Crystal	System	Functional	Maximum attractive force on the departing O atom [eV/Å]	Height of the O atom above its initial position when the force peaks [Å]	Outgoing angle θ_out measured from the normal as the O gets clear of the surface [deg]	Parallel kinetic energy E∥ of O on clearing the surface [eV]	Slab KE as O clears the surface [eV]	Maximum slab-atom displacement d_max as the O clears the surface [Å]
chlorinated monoclinic HfO2(-111) with 2.3 terminal Cl per nm² and 6.9 bridging Cl per nm²	recoil ejection of O from the surface, individual trajectory of oxygen recoiling perpendicularly outward from 3.14 Å below the slab's highest atom, initial kinetic energy 13.65 eV, 4 O–Hf bonds to the surface, 0 K, 1.31 nm² cell	r2SCAN molecular dynamics	6.71	1.52	15	0.15	0.85	0.96